Calculated properties

## aqueous [AsO2(HO2)2(OH)]²⁻, trigonal bipyramidal, singlet, ligand bound by 2 O, protonated at O ×2; ligand, in any protonation state: peroxide
ωB97M-V/SMD//B3LYP-D4 with no outer waters results
intrinsic atomic orbital charge on As: 2.04 e
mean intrinsic atomic orbital charge per HO2 ligand: -0.70 e
mean intrinsic atomic orbital charge per oxo ligand: -1.09 e
intrinsic atomic orbital charge on the hydroxide ligand: -0.47 e
intrinsic atomic orbital charge on the most positive H: 0.405 e

## aqueous [AsO2(HO2)(OH)]⁻ ion, tetrahedral, singlet, ligand bound by 1 O, protonated at O; ligand, in any protonation state: peroxide
ωB97M-V/SMD//B3LYP-D4 with no outer waters results
intrinsic atomic orbital charge on As: 2.11 e
intrinsic atomic orbital charge on the HO2 ligand: -0.51 e
mean intrinsic atomic orbital charge per oxo ligand: -1.08 e
intrinsic atomic orbital charge on the hydroxide ligand: -0.44 e
intrinsic atomic orbital charge on the most positive H: 0.426 e

## aqueous [AsCl4]⁻ ion, distorted seesaw, singlet
ωB97M-V/SMD//B3LYP-D4 with no outer waters results
intrinsic atomic orbital charge on As: 0.92 e
mean intrinsic atomic orbital charge per Cl ligand: -0.48 e